Simulation summary

Compound & Space group & Case & Method & Remark & Result \\
\hline
Ag8Au2Sn2BiSb3 & Fmm2 & - & PET-MAD-S 1.6 (machine-learned potential) & - & average volume per atom 21.0 Å3/atom \\
TiMo6Co & C2/m & neutral Co-on-Mo antisite (next to 2 Co, 10 Mo and 2 Ti), 24-atom cell, from the pure elements & vdW-DF-C09 & doubtful: it includes the strain energy of another functional's geometry & E_f 0.48 eV \\
V8Mo3(110) surface & C2/m & film 7.9 angstroms in thickness & DFT-PBEsol & - & density of states within about 0.2 eV of the Fermi energy 1.171 states/eV per atom \\
HfZr6N7 & C2/m & - & DFT-r2SCAN & - & lattice constant a 10.74 Å; lattice constant b 3.237 Å; cell parameter along the c axis 9.707 Å \\
MoMnAs(110) surface & F-43m & film 11.9 angstroms in thickness & DFT-r2SCAN & doubtful & average nearest-neighbour interatomic distance 2.409 Å; distance between the top and bottom atomic planes of the slab 10.20 Å; smallest interatomic separation 2.307 Å \\
PdCu2(001) surface & I4/mmm & film 17.8 angstroms in thickness & DFT-HSE06 & - & density of states within about 0.2 eV of the Fermi energy 0.210 states/eV per atom \\
Ti3TaAl2C2(11-20) surface & P3m1 & film 6.1 angstroms in thickness & PET-OMat-S (machine-learned potential) & - & surface formation energy 2.38 J/m2 \\
WSi3O8 & Immm & - & SOGGA & doubtful: the cell and its end members may not have kept one structure & energy of mixing ΔE_mix (reference states: SiO2 and WO2, both in space group P42/mnm) 200.7 meV atom⁻¹ \\
PbSnS2 & P21/c & In substituting for Pb, 1 in 8 & DFT-HSE06 & doubtful: it includes the strain energy of another functional's geometry & energy of substitution 0.82 eV \\
Cd5ZnSe4Te2 & Cm & neutral Cd vacancy (site 4 of 5), 36-atom cell, from the pure elements & PET-OMat-S (machine-learned potential) & - & E_f 2.60 eV \\
FrCdI3(001) surface & C2/m & film 18.2 angstroms in thickness & DFT-HSE06 & - & computed lowest direct bandgap 4.016 eV \\
NiCu2Sn4(001) surface & C2/m & film 10.3 angstroms in thickness & r2SCAN+rVV10 & - & surface formation energy 0.91 J/m2 \\
NbCrN & P4/nmm & - & vdW-DF-cx & - & density of states within about 0.2 eV of the Fermi energy 0.385 states/eV per atom \\
Nb3Se2 & - & neutral V_Nb defect (10-fold site) in a sheet, cell size N_atoms = 45 & DFT-PBEsol & - & work function φ 4.13 eV \\
GaAlSSe2(010) surface & Cc & film 23.0 angstroms in thickness & DFT-PBEsol & - & E_vac − E_VBM 5.92 eV \\
HfHgGa2 & C2/m & - & DFT (LDA) & - & density of states within about 0.4 eV of the Fermi energy 0.349 states/eV per atom \\